First-principles data

* gas-phase dissociative ionization e⁻ + MeCp → C6H6⁺ (SMILES CC1=CC=C[C]1) + H + 2 e⁻, parent molecule: methylcyclopentadienyl radical: CCSD(T)//ωB97X-D3(BJ) (remark: not checked against measurements; a ground state's spin is unsure) 0 K thermochemical threshold energy 13.08 eV
* electron-induced dipolar dissociation of gaseous TiH₂F₂ into H⁻ and TiHF₂⁺: r2SCAN-D4//ωB97X-D3(BJ) (remark: not checked against measurements) 0 K thermochemical threshold energy 10.58 eV
* gas-phase EI fragmentation GeOF + e⁻ → [GeO]⁺ + F + 2e⁻: PBE0-D3(BJ)//ωB97X-D3(BJ) (remark: not checked against measurements) 0 K thermochemical threshold energy 13.39 eV
* the gas-phase dissociative electron attachment e⁻ + Ti(OMe) → Ti + OCH3⁻: CCSD(T)//ωB97X-D3(BJ) (remark: not checked against measurements; a ground state's spin is unsure) 0 K thermochemical threshold energy 2.35 eV
* gas-phase dissociative electron attachment e⁻ + Mo(NtBu)Cl2 → MoCl2 + NtBu⁻: ωB97M-V//ωB97X-D3(BJ) (remark: not checked against measurements) 0 K thermochemical threshold energy 4.51 eV
* the gas-phase dissociative ionization e⁻ + TaEtCl2 → TaCl2 + C2H5⁺ + 2 e⁻: r2SCAN-D4//ωB97X-D3(BJ) (remark: not checked against measurements; a ground state's spin is unsure) 0 K thermochemical threshold energy 11.03 eV
* the gas-phase ion-pair formation e⁻ + GeH2Ph → GeHPh⁺ + H⁻ + e⁻: PBE0-D3(BJ)//ωB97X-D3(BJ) (remark: not checked against measurements) 0 K thermochemical threshold energy 9.60 eV
* the gas-phase dissociative electron attachment e⁻ + BaO → Ba + O⁻: r2SCAN-D4//ωB97X-D3(BJ) (remark: not checked against measurements) 0 K thermochemical threshold energy 4.73 eV
* the gas-phase dissociative ionization e⁻ + Ga(O2CH) → Ga + O2CH⁺ (rearranged) + 2 e⁻: PBE0-D3(BJ)//ωB97X-D3(BJ) (remark: not checked against measurements) 0 K thermochemical threshold energy 12.27 eV
* gas-phase dissociative ionization e⁻ + Co(tBu-dad) → Co + tBu-dad⁺ + 2 e⁻, tBu-dad: 1,4-di-tert-butyl-1,4-diazabutadiene: r2SCAN-D4//ωB97X-D3(BJ) (remark: not checked against measurements; a ground state's spin is unsure) 0 K thermochemical threshold energy 10.37 eV
* dissociative attachment process e + SnH₃(SH) → H⁻ + SnH₂(SH) in the gas phase: ωB97M-V//ωB97X-D3(BJ) (remark: not checked against measurements) 0 K thermochemical threshold energy 2.34 eV
* gas-phase dissociative electron attachment e⁻ + AlCl2(NHMe) → AlCl2⁻ + NHMe: ωB97M-V//ωB97X-D3(BJ) (remark: not checked against measurements) 0 K thermochemical threshold energy 1.89 eV